Computed values

compound & system & functional & remark & Fermi contact coupling A_iso of ¹⁷O [MHz] & smallest-magnitude principal value of the ¹⁷O hyperfine tensor [MHz] & intermediate-magnitude ¹⁷O A-tensor principal component [MHz] & principal ¹⁷O HFCC (largest in magnitude) [MHz] \\
\hline
low-density amorphous InGaZnO₄ (5.24 g/cm³) & O atom (neighbours Ga at 1.83 Å (which has 4 O), In at 2.18 Å (5 O), In at 2.19 Å (5 O); 2.42 Å from the defect) at interstitial H (charge 0; as H on metal; nearest metals In at 2.3 Å, Ga at 3.1 Å, In at 3.1 Å, Zn at 3.2 Å and In at 3.2 Å) & r²SCAN & a learned potential made the glass; this form is never the stable one in HSE06 & -24.9 & -7.9 & -8.1 & -58.5 \\